Calculated properties

With PW91, we obtain for HfZr (C2/m, monoclinic) (remark: doubtful: it includes the strain energy of another functional's geometry) an energy of mixing from Hf and Zr in the P63/mmc structure of 1.727 meV/atom.